Computed values

With r²SCAN+rVV10, we obtain for the band of the C-C stretch of CH bonded to two C and Hf (mixed with the rock of CH3 bonded to N; skeletal bend at Hf bonded to five C, two N and O; the lower in wavenumber of 2 such; one mode per cell) at the reacting site before the step O-Hf(C5H5)(NMe2)2* → O-HfH(C5H5)(NMe2)* + MeN=CH2 (earlier: HfCp(NMe2)3 binds at O-H and loses NMe2 as HNMe2) on hydroxylated α-cristobalite SiO2(101) (single silanols, 4.9 OH/nm²) (1.6 nm² supercell) (remark: not checked against measurements) an infrared band strength per cell for out-of-plane polarisation of 2.0 km/mol.
Calculations on the nitrogen-selenium pair (N_{i}–Se_{Si}) in diamond cubic Si [Fd-3m] (charge +1, Cs symmetry, local vibrational mode: the 2nd highest of 3) with RPBE at r²SCAN's lattice yield a harmonic vibrational frequency (64-site supercell, single k-point) of 669 cm^-1.
With LAK on r²SCAN geometries, we obtain for a Zn atom (bonded to 4 O at 1.88 to 2.04 Å) in amorphous phase of InGaZnO4 (270 K/ps quench) (defect-free, melt-quenched sample 8) (remark: such values missed their lab check; a learned potential made the glass) a ⁶⁷Zn quadrupolar coupling constant C_Q of -16.4 MHz.
Calculations on Zr in place of Ti at the 180° domain wall on (100) in tetragonal PbTiO3 (with a and b clamped to SrTiO3, charge 0, defect at (0.5, 0.5, 0.5) of the non-polar parent's cell, one defect per 65 Å² of wall) with PBEsol on r²SCAN+rVV10 geometries (remark: not checked against measurements) yield an Eb to the domain wall (positive if attractive) of 0.067 eV and an abs(E_domain 1 − E_domain 2) of the defect of 0.001 eV.
Calculations on wurtzite AlN co-doped with Zn (12.5% of cation sites) and Ge (12.5% of cation sites) (stress-free, Al36Zn6Ge6N48 SQS supercell, one configuration, monodomain) with r²SCAN+rVV10 (remark: not checked against measurements) yield a stiffness matrix element C11 of 379 GPa, a stiffness matrix element C12 of 136 GPa, a stiffness matrix element C13 of 103 GPa, a stiffness matrix element C33 of 378 GPa and a stiffness matrix element C44 of 107 GPa.
With PBEsol ΔSCF on r²SCAN+rVV10 geometries, we obtain for a surface Ti atom (bonded to 7 Si, and to F of the adsorbate; level with the adsorbate-free surface's top heavy atom) beside intact adsorbed SiF4 on clean C54-TiSi2(001) (coverage 0.64 × 10¹⁴ cm⁻²) (remark: its lab check passed, but had no case like this; the thin slab distorts; the surface is metastable, as it has a lower form; its calibration, in a metal, may not carry over; a bond of the surface opens) a Ti 2p3/2 BE (vs. EF, one-point calibration to experiment) of 454.09 eV.
With r²SCAN+rVV10//rev-vdW-DF2, we obtain for C–H bond cleavage in adsorbed 1,3-cyclohexadiene to give cyclo[CH2CHCHCHCHCH]* and H* on Ni(111) (chd: 1,3-cyclohexadiene) (remark: the same calculation in rev-vdW-DF2 missed its lab check) an activation energy from the adsorbed reactant of 0.11 eV and an apparent activation energy relative to the gas-phase reactant of -1.85 eV.
Calculations on the aqueous cleavage of the Si-C bond of SiF-CH2 at a corner of the cage Si4(CH2)6, whose other corners bear H (a cluster model of SiC) by water (3 additional explicit water molecules, pure water, associative mechanism) with r²SCAN-D4/SMD//B3LYP-D4 (remark: this method missed its lab check) yield a Gibbs free energy of association of the separated reactants into the reactant complex at 25 °C of 20.8 kJ mol⁻¹, a free energy of the Si–O bond-forming transition state TS1 relative to the isolated reactants at 25 °C of 121.3 kJ mol⁻¹, a relative free energy ΔG of the adduct IM1 at 25 °C (separated reactants taken as zero) of 111.8 kJ mol⁻¹, a free energy of intermediate 2 (an adduct) with respect to the isolated reactants at 25 °C of 138.7 kJ mol⁻¹, a Gibbs energy of the third transition state relative to the separated reactants (Si-C breaks and H transfer, 25 °C) of 177.6 kJ/mol and a G(product complex) − G(separated reactants) at 25 °C of -62.6 kJ mol⁻¹.
Calculations on H3O⁺-assisted HF attack on SiH(OH)2–OSiH3 (molecular model of hydrogen silsesquioxane) in water with cleavage of the Si–O bond (3 additional explicit water molecules, 1 M preassociated etchant, associative pathway) with ωB97M-V/SMD//B3LYP-D4 (remark: this method missed its lab check; in ωB97M-V/SMD it lies below a neighboring minimum, so is no barrier from that side) yield a Gibbs free energy of TS3 (Si-O bond cleavage) relative to the separated reactants at 25 °C of 32.8 kJ mol⁻¹.
With DLPNO-CCSD(T)/CBS//B3LYP-D4 plus ωB97M-V/SMD solvation, we obtain for OH⁻-induced splitting of Ga(OH)2(H2O)-PH2 (GaP model cluster) at its Ga–P bond under aqueous conditions (3 further explicit waters, etchant at 1 mol/L, an alternative to the lowest path found, hydrolysis) (remark: this method missed its lab check; the metal has fewer neighbors than in many solids, so may react far more easily than its film; the metal may hold too few waters; ωB97M-V's barriers on metals are below measured ones) an activation free energy at 25 °C (largest rise from the reactants or any earlier minimum) of 109.0 kJ mol⁻¹.
With rev-vdW-DF2, we obtain for c-[C(C(C)(CH2))CH(O)CHC(C)CHCH] adsorbed on Ru(0001) a shortest C–Ru bond length between adsorbate and surface of 1.96 Å, a shortest O–Ru bond length between adsorbate and surface of 2.00 Å, a maximum C-C bond length within the adsorbate of 1.53 Å and a d(C–O) in the adsorbate of 1.41 Å.
With r²SCAN+rVV10//rev-vdW-DF2, we obtain for scission of surface-bound Si(CH3)2(OH) into surface-bound Si(CH3)(OH) and CH3 on W(110) (remark: not checked against measurements) a reaction energy with each species adsorbed separately of -0.51 eV.